First-principles data

ScCo2C (P6_222) by r2SCAN (remark: metallic, and in good metals electrons carry most of the heat) => B/G ratio 2.81, speed of sound (longitudinal) 6.60 km/s, shear-wave speed c_s 3.24 km/s, Debye velocity 3.64 km/s, Debye temp. 482 K, lower limit of lattice thermal conductivity 1.4 W m⁻¹ K⁻¹